DFT results

CH2CHC adsorbed on Al-terminated Al3Ti(110) by rev-vdW-DF2 => shortest C–Al bond length between adsorbate and surface 1.97 Å, shortest C–Ti bond length between adsorbate and surface 2.20 Å, largest C-C bond length inside the adsorbate 1.47 Å, internal C-H bond length of the adsorbate 1.10 Å
low-density amorphous InGaZnO4 (5.53 g/cm³), In atom (bonded to 5 O; 3.67 Å from the defect) at interstitial H (charge -1; as H on metal; nearest metals In at 1.9 Å, In at 2.0 Å, In at 3.6 Å, In at 3.7 Å and In at 3.7 Å) by HSE06 on r2SCAN geometries (remark: such values missed their lab check, which had only other elements; a learned potential made the glass; usually not the lowest form at this charge) => ¹¹⁵In NQCC (C_Q) -147 MHz
SiICH2CHCH2* → CH2CHCH2* + SiI* reaction on silicon-terminated PtSi(011) (axes b < a < c) by harmonic transition-state theory on rev-vdW-DF2 (remark: this method missed its lab check on barriers) => log10 kf(200 °C) in s⁻¹ 7.7, log10 kf(300 °C) in s⁻¹ 8.8, log10 kf(400 °C) in s⁻¹ 9.6, base-10 logarithm of the per-site reverse rate constant in s⁻¹ at 300 °C and unit coverages 10.2
diamond cubic elemental silicon (Fd-3m), (B_Si + Li_i) complex, charge 0, C3v symmetry, atom: the defect's Li, with 1 B and 9 Si as neighbours by DFT-r2SCAN => Einstein wavenumber ν̃_E in the stiffest direction with the remaining atoms held fixed 429 cm-1, Einstein-oscillator wavenumber ν̃_E for one atom vibrating along its second-stiffest axis in an otherwise rigid lattice 427 cm-1, Einstein wavenumber along the softest principal axis (all other atoms fixed) 418 cm-1
bare Cu(111), reaction CoCp2 → C10H9Co* + H* (by C-H scission; CoCp2 = bis(cyclopentadienyl)cobalt) at a full inhibitor layer of aniline (bound by aniline → C6H6N* + ½ H2; 5.4 per nm²), 1.48 nm² cell by r2SCAN+rVV10 (remark: not checked against measurements; a structure isn't fully relaxed; a surface atom is drawn up, over an unknown barrier; from a constrained structure, not a true saddle) => ΔETS (vs. separated reactants) 2.48 eV, barrier height measured from the adsorbed state 3.07 eV, TS energy on the inhibited surface relative to that on the uninhibited surface, each at its best site 2.61 eV
TiO2 in the rutile structure with Ba on 1 of the Ti sites and F on 2 of the O sites in 8 formula units, lowest-energy ordering found, stress-free Imm2 structure, ideal rutile setting with a ≤ b by PBEsol on r2SCAN+rVV10 geometries (remark: this method missed its lab check; the rutile cell is partly reconstructed) => electronic contribution to the permittivity along a 5.36, b-axis optical permittivity 5.36, high-frequency relative permittivity parallel to the c axis 5.59
pair of neutral S and Kr atoms in vacuum, lowest-energy electronic state found by scalar-relativistic r2SCAN => energy of the second-lowest electron configuration found relative to the lowest at r = 0.2 Å 0.55 eV, energy of the second-lowest electron configuration found relative to the lowest at r = 0.25 Å 0.17 eV, energy of the second-lowest electron configuration found relative to the lowest at r = 0.3 Å 0.97 eV, energy of the second-lowest electron configuration found relative to the lowest at r = 0.35 Å 0.06 eV, energy of the second-lowest electron configuration found relative to the lowest at r = 0.4 Å 0.04 eV, energy of the second-lowest electron configuration found relative to the lowest at r = 0.45 Å 0.29 eV
rock salt AlN with Mg on 33.3% of the cation sites and V on 16.7% of the cation sites, stress-free, one quasi-random Al24Mg16V8N48 cell by DFT-r2SCAN (remark: the same calculation in r2SCAN+rVV10 missed its lab check) => energy referenced to the wurtzite polymorph 88.7 meV per formula unit
Si3Ge (P-4m2) doped to a level of 2.5×10²⁰/cm³ by replacing 0.694% of its Si with P, ordered alloy, periodic array of neutral dopants, site beside 4 Si, at the undoped r2SCAN lattice, site symmetry -42m, no spin-orbit coupling by DFT-r2SCAN (remark: the same calculation in HSE06 missed its lab check; another form is close in energy, and other methods may prefer it) => computed band-gap change ΔEg for jellium electron doping of the pure host to the same carrier concentration 0.000 eV
ScF3(s) (Pm-3m), etch reaction ScF3(s) + NH3(g) → ScF3(NH3)(g) by rev-vdW-DF2//r2SCAN+rVV10 (remark: only r2SCAN+rVV10 has a lab check's verdict) => overall reaction energy per removed atom 1.84 eV
model SiOCH: methylated a-SiO2, 2.8 Si-CH3 nm⁻², 1.4 OH nm⁻², (1,3-cyclohexadiene)(p-cymene)ruthenium adsorbed, surface cell area 1.45 nm², p = 10 Pa by transition-state theory on r2SCAN+rVV10 (remark: not checked against measurements; one patch of a glass that a learned potential made; the slab may have a lower form) => log10 of the equilibrium fractional coverage of the molecular (non-dissociated) precursor state at 250 °C, ignoring its reactions -7.2
monoclinic (P21/c) HfO2 with Ti on 18.8% of the cation sites, stress-free, one quasi-random Hf26Ti6O64 cell by r2SCAN+rVV10 (remark: not checked against measurements) => min(apc, bpc, cpc) 5.040 Å, intermediate edge length of the pseudocubic cell 5.127 Å, longest cell edge in the pseudocubic setting 5.237 Å
β-Si3N4 (P63/m), Se on N's site, on the N site with 3 Si neighbours at a mean 1.74 Å, net spin 0 μB at charge +1 and 1 μB at charge 0, in a metastable form at charge 0 by DD-r2SCAN (remark: one charge is never the lowest (negative U); from an extrapolated curve; such values missed their lab check) => E_rel (q = 0, from the q = +1 geometry) 1.48 eV, Huang–Rhys S of the final charge state 0 after a vertical transition at the geometry of charge state +1 24
Ge(111), with one H on each top Ge atom, etch step (*Ge)3GeH + H2(g) → (*Ge)2GeH2 + *GeH (H2 breaking the Ge-Ge back bond), 1.25 nm² cell by r2SCAN+rVV10 (remark: this method missed its lab check on barriers) => barrier height ΔE‡ above the adsorbed pre-reaction complex 2.77 eV, transition state energy ETS referenced to the free reactants 2.75 eV, Ea,rev 1.68 eV
initially bare (100)-oriented MgO after a surface uptake of 8.5 × 10¹⁴ HF/cm², 1.41 nm² supercell by r2SCAN+rVV10 (remark: a rebuilt layer, which a real surface needn't reach) => mean Bader charge of added F bonded to 3 Mg -0.91 e, average F–Mg bond length of added F bonded to 3 Mg 2.000 Å
tetragonal polymorph of ZrO2 (P42/nmc) with germanium replacing 6.25% of the host cations, epitaxially strained to the (111) plane of the polar phase at 0% biaxial strain, in its own lowest-energy orientation, single Zr30Ge2O64 SQS by r2SCAN+rVV10 => ECN(Ge) 4.0, average bond length of Ge 1.799 Å, ECN(Zr) 6.5, average bond length of Zr 2.143 Å, ECN(O) 3.0, average bond length of O 2.101 Å
the reaction Al(CH3)2* + WO2Cl2* → Al(CH3)2Cl* + WO2Cl* on W(110) by optB88-vdW//rev-vdW-DF2 (remark: the same calculation in rev-vdW-DF2 missed its lab check; a pose with a barely broken bond is lower; only an estimate, as no saddle converged) => activation energy relative to the separately adsorbed reactants 0.07 eV
Gd-doped polar orthorhombic Hf0.5Zr0.5O2 (Pca2₁) with Gd on 6.25% of cation sites and charge-compensating vacancies on 1.56% of O sites, (111) thin film under -2% epitaxial strain, equal biaxial, one Hf15Zr15Gd2O63 SQS supercell, single-domain, Cartesian 1 along the longest lattice vector of the polar cell, 3 along +P with fluorite as the zero of polarization by DFT (LDA) (remark: not checked against measurements) => d33,f (clamped film, out-of-plane) -3.39 pm/V
native copper oxide modeled as Cu2O(100) with 5.6 bridging OH nm⁻², reaction OH* + BuSH → SBu* + H2O (BuSH = butanethiol), surface cell area 1.43 nm², p = 10 Pa by transition-state theory on rev-vdW-DF2//r2SCAN+rVV10 (remark: this method missed its lab check on sticking probabilities) => log10 of the net rate per site in s⁻¹ at 150 °C, ignoring competing reactions 0.1, log10 of the net rate per site in s⁻¹ at 250 °C, ignoring competing reactions 0.0, log10 of the net rate per site in s⁻¹ at 350 °C, ignoring competing reactions -0.1, log10 of the net rate per site in s⁻¹ at 450 °C, ignoring competing reactions -0.2
MoF6 on the clean rutile SnO2(110) surface, not dissociated, surface concentration 0.78E14 cm-2 by r2SCAN+rVV10 (remark: not checked against measurements; the gap nearly closes, so it's sensitive to the cell and method; depends on the slab's thickness; at best metastable, as a reacted form is lower in r2SCAN+rVV10) => electronic adsorption energy ΔE_ads, exothermic negative -1.04 eV
a-Ta2O5 with a surface OH coverage of 4.7 per nm², tris(acetylacetonato)ruthenium adsorbed, surface cell area 1.27 nm² by transition-state theory on optB88-vdW//r2SCAN+rVV10 (remark: not checked against measurements; crowded by its periodic images; one patch of a glass that a learned potential made; the slab has a lower form) => activation energy for molecular desorption from the Arrhenius equation at 250 °C 2.03 eV, lg(k_des/s⁻¹), molecular desorption, T = 150 °C -2.5, lg(k_des/s⁻¹), molecular desorption, T = 250 °C 2.1, lg(k_des/s⁻¹), molecular desorption, T = 350 °C 5.2, lg(k_des/s⁻¹), molecular desorption, T = 450 °C 7.5
AlN (P63mc), threading screw (c-type) dislocation, Burgers vector [0001], line along [0001], lowest core structure found, dipole array with cores 19 Å apart by DFT-r2SCAN (remark: not checked against measurements) => θ_min (dislocation core) 82 degrees, upper limit of the bond-angle range at the core 162 degrees, lowest Voronoi volume change per atom with respect to the bulk, dislocation core -10.1 %, maximum Voronoi volumetric strain of an atom in the core, relative to bulk 24.5 %
nickel monoaluminide (Pm-3m), shear plane (110), shear direction [1-11], remaining stresses zero by DFT-r2SCAN => shear component of the Cauchy stress at an imposed shear strain of 1.4% 0.76 GPa, shear component of the Cauchy stress at an imposed shear strain of 3.5% 1.83 GPa, shear component of the Cauchy stress at an imposed shear strain of 7% 3.46 GPa, shear component of the Cauchy stress at an imposed shear strain of 10.5% 4.90 GPa, shear component of the Cauchy stress at an imposed shear strain of 14% 5.96 GPa, shear component of the Cauchy stress at an imposed shear strain of 17.5% 6.90 GPa
MoCl5* → MoCl4* + Cl* on Mo(110) precovered with 10.7 H/nm², supercell area of 1.12 nm² by rev-vdW-DF2 (remark: this method missed its lab check on clean surfaces' barriers; the saddle has no imaginary mode on a rigid slab; the layer rearranges into a higher form than its reference, and a lower one may exist) => ETS relative to the gas-phase reactant -4.76 eV